Computed values

GGA-PBE run on ordered Mg0.4Zn0.6O (100) surface [C2/m], 10.2 Å slab finished: average nearest-neighbor distance = 2.076 Å, distance between the top and bottom atomic planes of the slab = 9.470 Å, shortest interatomic contact = 2.014 Å